Calculated properties

Crystal, Space group, Functional, Remark, Formation enthalpy [eV per atom]
CuAg8, I4/mmm, DFT-r2SCAN, -, 0.0
Y2Rh, Fm-3m, AM05+SOC, doubtful: it includes the strain energy of another functional's geometry, -0.5
Ti2In2N, R-3m, MACE-MPA-0 (machine-learned potential), -, -0.9
ordered Cd₀.₅Hg₀.₅S₀.₂₅Se₀.₂₅Te₀.₅, Amm2, DFT-r2SCAN, -, -0.4
MnW₂S₄Se₂, P3m1, rVV10, not the ground state, -0.7
CuAgMg₄, I422, DFT (LDA), -, -0.1
SnMg₂O₄, P3̄m1, r2SCAN+D3(BJ)-ATM, doubtful: it includes the strain energy of another functional's geometry, -2.3
In4PAs3, P-4m2, r2SCAN+D4, doubtful: it includes the strain energy of another functional's geometry, -0.4